Within r2SCAN with HSE06 band edges, dimolybdenum boride in contact with germanium(111) (remark: this method failed its lab check) is found to have an electron barrier of 0.35 eV and a hole barrier of 0.30 eV.

Within r2SCAN with HSE06 band edges, HfSi2 on 6H-SiC(0001) (remark: this method failed its lab check) is found to have an electron barrier of 1.08 eV and a hole barrier of 1.83 eV.